DFT results

[r2SCAN] wurtzite GaN (space group P63mc), Mn on Ga's site next to interstitial N, in its lowest form at each charge (remark: not checked against measurements): minimum eigenvalue of the elastic dipole tensor P(q = -1), electron chemical potential at the VBM (positive for a defect that expands the host) = 11.7 eV, P_2 (principal elastic dipole components ordered P_1 ≤ P_2 ≤ P_3, positive = expansive), q = -1, E_F = E_VBM = 13.6 eV, largest principal value of the elastic dipole tensor in charge state -1 with the Fermi level at the VBM (positive for lattice expansion) = 15.5 eV
[LDA on r2SCAN+rVV10 geometries] freestanding ZrO₂ membrane with (001) faces and 6 cation layers, derived from the polar oIII polymorph (Pca2_1), polar axis c, 1×2 cell, with 2 × (OH⁻ added on the positive face and H⁺ added on the negative face), doped with 1 N for O and 1 F for O per 53 Å² cell, dopants in the outermost cation layer at the polarization's positive face (remark: not checked against measurements; includes a lasting rearrangement of the host): solution energy of nitrogen for host + HF + NH₃ → N-doped host + H₂O = 0.260 eV per N
[r2SCAN ΔSCF on HSE06 geometries] SiO₂/4H-SiC (polar faces), Si atom (bonded to 3 C at 1.87 to 1.90 Å and 1 S at 2.27 Å; bonded to the added S; 0.8 Å into the 4H-SiC from the interface at the Si face (0001) of 4H-SiC) at a Si dangling bond (backed by three C) with added SH (charge 0; 0.8 Å into the amorphous SiO2 from the interface at the Si face (0001) of 4H-SiC) in a stack (remark: atoms' shifts narrowly missed their lab check; one small model of the interface; the frozen core made Si's shifts 12% too large in test molecules): ΔBE(Si 2p) vs. the interior average of defect-free 4H-SiC = 0.69 eV
[HSE06 on r2SCAN geometries] amorphous multicomponent oxide with In, Ga and Zn cations in a mole ratio of 4:1:1, O atom (bonded to 4 In; 3.61 Å from the defect) at an O vacancy holding one H (charge +1; as H on metal; the missing O was bonded to 3 In; nearest metals In at 2.1 Å, In at 2.3 Å, In at 2.5 Å, In at 3.1 Å and In at 3.2 Å) (remark: such values missed their lab check; a learned potential made the glass): ¹⁷O QCC (C_Q) = -2.57 MHz
[r2SCAN with half a core hole] amorphous indium-zinc oxide (1:2 In:Zn), O atom (neighbours Zn at 1.97 Å (which has 4 O), Zn at 1.99 Å (5 O), Zn at 2.11 Å (4 O), In at 2.15 Å (6 O)), non-defective cell, melt-quench realization 5, spectrum broadened by 1 eV, photon energies calibrated using the experimental ZnO peak (remark: not checked against measurements; a learned potential made the glass): O K-edge XANES peak height (absolute cross section, peak 1 of 2) = 1.01 Mb, σ_abs at O K-edge peak 2 of 2 = 1.14 Mb
[harmonic transition-state theory on RPBE//rev-vdW-DF2] MoI₄(ads) → MoI₃(ads) + I(ads) on Si-terminated Mo₅Si₃(110) (remark: it probably has a faster way to split; only an estimate, as no saddle converged): log₁₀ of the forward rate constant k_f (s⁻¹) at 200 °C = 5.8, log₁₀ of the forward rate constant k_f (s⁻¹) at 300 °C = 6.9, log₁₀ of the forward rate constant k_f (s⁻¹) at 400 °C = 7.7, lg(k_rev/s⁻¹) at 300 °C, site-normalised, unit coverages = -11.5, common logarithm of the reaction probability per molecule striking the surface from the gas at 300 °C = 0.0
[r2SCAN] InGaZnO₄ in the amorphous phase, Ga atom (with a share of the trapped electrons; neighbours O at 1.94, 1.95 and 1.97 Å; nearest metal Zn at 2.44 Å; 1.47 Å from the defect) at an O vacancy with one H 3.4 Å away (charge -1; as H on metal; the missing O was bonded to 3 In and 1 Ga; the metals nearest to the vacant site are Ga at 1.5 Å, Zn at 1.9 Å, Ga at 2.2 Å, Zn at 3.2 Å and Ga at 3.3 Å) (remark: not checked against measurements; a learned potential made the glass; metals trap two of the electrons, and in HSE06 such forms are almost never as stable as charge +1; without the cell's charged background, about 0.2 eV higher per unit of positive charge; with the core hole its sign may differ): initial-state Ga 1s binding energy relative to the average for gallium in the defect-free film = 0.24 eV, initial-state contribution to the Ga 1s binding energy shift, referenced to the same atom with no defect present = -0.08 eV
[PBEsol on HSE06 geometries] cubic Y2O3 (space group Ia-3), interstitial H next to interstitial H, charge -1, spin 1/2, about C3 symmetry, nucleus: Y with 6 O at 2.29 Å and 1 H at 2.49 Å, 2.49 Å from the atom with the most spin (remark: this charge is never the stable one): net unpaired spin inside the atomic Voronoi polyhedron = 0.004 electrons
[ωB97M-V/C-PCM//B3LYP-D4] Si–O bond breaking in SiF₃-OSn(OH)₃ (a cluster representing tin silicate) via H₃O⁺-assisted hydrolysis in water, plus 3 explicit H2O, etchant conc. 1 M, proceeding associatively (remark: this method missed its lab check; includes the metal's uptake of water; the metal may hold too few waters; forms with a further bridge, which can be much lower, were left out): Gibbs free energy of the reactant complex relative to the separated reactants at 25 °C = -30.3 kJ/mol, G(TS1) − G(separated reactants) for Si–O bond formation with H transfer at 25 °C = 0.0 kJ/mol, Gibbs free energy of the first intermediate (adduct) relative to the separated reactants at 25 °C = -13.3 kJ/mol, relative Gibbs energy of the adduct INT2 (25 °C, separated reactants as zero) = -17.6 kJ/mol, Gibbs free energy change from the isolated reactants to transition state 3 (silicon–oxygen bond scission) at 25 °C = -5.1 kJ/mol, Gibbs free energy of the product complex relative to the separated reactants at 25 °C = 2.0 kJ/mol
[DD-RSH-CAM] Si2CN4 (space group Aea2), interstitial Ti (remark: a lower state may be missing; less sure for a partly filled d or f shell; this method missed its lab check): (3+/2+) defect level above the top of the valence band = 1.27 eV, (3+/2+) defect level below the bottom of the conduction band = 6.19 eV, (2+/1+) defect level above the top of the valence band = 3.63 eV, (2+/1+) defect level below the bottom of the conduction band = 3.83 eV, (1+/0) defect level above the top of the valence band = 4.30 eV, (1+/0) defect level below the bottom of the conduction band = 3.16 eV
[RPBE on r2SCAN geometries] intermetallic Ru₂Al₃ (space group I4/mmm, No. 139), Zn_Al, most favorable crystallographically distinct site, rich conditions limited only by the pure elements or spontaneous vacancies, no other intermetallics or compounds included (remark: not checked against measurements): heat of solution of bulk zinc at the Ru-rich limit = 0.08 eV, heat of solution of bulk zinc at the Al-rich limit = 1.20 eV
[HSE06-D3(BJ)//r2SCAN+rVV10] hydroxylated m-HfO₂(-111) (2.3 terminal OH nm⁻², 2.3 bridging OH nm⁻²), reaction O-H* + O-Zr(C5H5)(NMe2)2* → (O)2Zr(C5H5)(NMe2)* + HNMe2 (later ligand exchange; following O-H* + ZrCp(NMe2)3 → O-Zr(C5H5)(NMe2)2* + HNMe2; the grafted Zr is bonded to two O of the surface), 1.31 nm² supercell (remark: not checked against measurements): energy of reaction to the separated products = 1.43 eV, reaction energy including product desorption, at the best site found = 0.97 eV, ΔE_r to the adsorbed product state, prior to desorption = 0.87 eV, E_des of the gaseous product = 0.56 eV
[RPBE on rescaled r2SCAN geometries] IrSi (space group Pnma), F migration by the interstitial mechanism, at rest F takes a site of Si and pushes that atom out (remark: not checked against measurements; the barrier along one axis is at rougher settings; one hop wasn't confirmed by a DFT saddle, so a barrier may be higher): E_m along [010] (no ZPE) = 0.50 eV, migration energy E_m along [010] including r2SCAN ZPE = 0.48 eV
[PBEsol] OH-terminated α-cristobalite SiO₂(101) with 4.9 single Si-OH groups per nm², band of the Hf-O stretch of O bonded to C and Hf (mixed with the skeletal bend at O bonded to C and Hf; rock of CH3 bonded to C; the higher in wavenumber of 2 such; one mode per cell) at the reacting site after the step O-H* + Hf(OEt)4 → O-Hf(OEt)3* + EtOH, 1.6 nm² surface cell (remark: the product may have lower forms): average length of the stretching bonds = 1.984 Å
[PBEsol] titanium segregated at the W(001)∥TiN(001) coincidence interface, 1 solute per 0.80 nm², 8:9 surface unit cell match, twist angle 45°, TiN strain -0.2% and -0.2% (remark: the same calculation in r2SCAN missed its lab check; an idealized interface, with no sites tried inside the TiN): solute-induced change in the work of separation per solute atom in the Rice-Wang model, solute on the W side after fracture (negative = embrittling) = -0.57 eV
[r2SCAN on r2SCAN+rVV10 geometries] hydroxylated (0001) surface of hexagonal La₂O₃ with 10.0 OH groups per nm², C atom (in C5H7O2; bonded to O and 2 C; one of 2 alike) of reacted acetylacetone (enol) (split into C5H7O2 (on La) and H (on O)), 0.83 nm⁻² coverage (remark: one of several forms of this termination; the surface is metastable, as it has a lower form; other products may be lower): ground-state QTAIM charge of C = 0.81 e, peak-to-peak variation of the initial-state carbon 1s shift among like atoms = 0.08 eV
[PBEsol ΔSCF on r2SCAN+rVV10 geometries] pristine TiN (100) facet, surface Ti atom (bonded to 5 N, and to S of the adsorbate; level with the adsorbate-free surface's top heavy atom; one of 2 alike) beside the adsorbed product of the step H2S → SH* + H* (H2S dissociates at a bond to H), 0.86 nm⁻² coverage (remark: its lab check passed, but had no case like this; the product may have lower forms): Ti 2p3/2 relative binding energy (substrate line set to zero) = 0.24 eV
[PBEsol on HSE06 geometries] rutile SnO2 (space group P42/mnm), In on Sn's site next to interstitial H, charge +1, spin 1/2, about C1 symmetry, nucleus: Sn with 6 O at 2.04 to 2.09 Å, 4.91 Å from the atom with the most spin (remark: the isotropic part lacks core polarization): isotropic component of the tin-119 hyperfine tensor = 23.3 MHz, anisotropic ¹¹⁹Sn hyperfine coupling constant b (A∥ = a + 2b) = -0.32 MHz
[r2SCAN-D4/SMD//B3LYP-D4] aqueous Si-Cl scission on post-halogen-etch Si (Si(SiH₃)₃-Cl cluster) with F⁻ as the attacking species, plus 4 explicit H2O, etchant conc. 1 M, proceeding associatively (remark: this method missed its lab check; no saddle was found, so a constrained structure stands in for it): G(TS2) − G(separated reactants) for the Si–Cl bond-breaking step at 25 °C = -19.4 kJ/mol
[dielectric-dependent range-separated hybrid r2SCAN] Si on Ge's site in free-standing monolayer GeSe (puckered) (remark: one charge is never the lowest in HSE06 (negative U); an unsure charge correction; such values missed their lab check): (1−/2−) defect level above the top of the valence band = 1.95 eV, (1−/2−) defect level below the bottom of the conduction band = 0.70 eV, charge-state transition energy E(-1/-2) on the absolute vacuum scale = -3.56 eV
[RPBE//rev-vdW-DF2] Al(CH3)F adsorbed on Al/Rh-terminated RhAl(110) precovered with 6.9 Al(CH3) per nm², 1.01 nm² cell (remark: the same calculation in rev-vdW-DF2 missed its lab check on clean surfaces; the layer rearranges into a higher form than its reference, and a lower one may exist; an adsorbed state may be short-lived): formation energy (reference phases: Al(s), CH₄(g), HF(g), H₂(g)) = 0.39 eV, change in adsorption energy relative to the clean surface (positive = weaker binding) = 2.23 eV
[r2SCAN on HSE06 geometries] wurtzite ZnO (space group P63mc), Cu on Zn's site next to Mg on Zn's site, charge +1, spin 1, about C1 symmetry, nucleus: Zn with 4 O at 1.95 to 2.04 Å, 3.31 Å from the atom with the most spin: quadrupole coupling constant of ⁶⁷Zn = 10.7 MHz, net unpaired spin inside the atomic Voronoi polyhedron = 0.006 electrons
[RPBE//rev-vdW-DF2] dissociation of adsorbed MoO₂I₂ into adsorbed MoO₂I and I on I-precovered Mo(321) (5.4 I atoms per nm²), supercell area of 1.11 nm² (remark: the saddle has no imaginary mode on a rigid slab; the layer rearranges into a higher form than its reference, and a lower one may exist): transition-state energy referenced to the vapour-phase reactant = 0.38 eV, ΔΔE_TS (covered − clean, each vs. gas phase) = 5.04 eV
[DD-PBE0 on HSE06 geometries] bixbyite In2O3 (space group Ia-3), Cd on In's site, charge 0, spin 1/2, on the In site with 6 O at a mean 2.19 Å, about C2 symmetry, nucleus: In with 6 O at 2.13 to 2.24 Å, 2.24 Å from the atom with the most spin, mean of 2 alike (remark: the isotropic part lacks core polarization): isotropic hyperfine coupling constant a_iso for ¹¹⁵In = -70.6 MHz, ¹¹⁵In dipolar hyperfine coupling T (A∥ = A_iso + 2T) = 0.37 MHz